First-principles data

Compound	Space group	Theory	Remark	E_form [eV atom⁻¹]
RbTaP2O8	#12	HSE06 hybrid DFT	-	-2.64
Pd3Pt3Si8	#10	WC	doubtful: it includes the strain energy of another functional's geometry	-0.48
CsTlSnF6	#149	r2SCAN+D3(BJ)	doubtful: it includes the strain energy of another functional's geometry	-2.70
Nb2MoSe4Te2	P3m1	rev-vdW-DF2	-	-0.67
SnCl3F3Si	C2/m	r2SCAN+D3(BJ)	-	-1.80
Pt6Co5Si	#65	HSE06 hybrid DFT	doubtful: it includes the strain energy of another functional's geometry	-0.55
LaO3	#63	r2SCAN meta-GGA	-	-2.34
Mo3Te4	R-3	GGA-PBEsol	-	-0.26
HfCo2Ga	P42/mmc	r2SCAN meta-GGA	doubtful: it includes the strain energy of another functional's geometry	-0.33
ZrPd2In	#123	HSE06 hybrid DFT	-	-0.78
TaW3Se8	P-6m2	N12	doubtful: it includes the strain energy of another functional's geometry	-0.65
Mn5HgS4Se2	#156	GGA-PBEsol	-	-0.28
TaCoNiPt	#216	BLYP	-	-0.28
ordered CuS0.5Te0.5	#160	SevenNet-l3i5 (machine-learned potential)	-	-0.11
RbTiBr3	#194	DFT-LDA	-	-1.76
YNiIn	P-62m	GGA-PBEsol	-	-0.55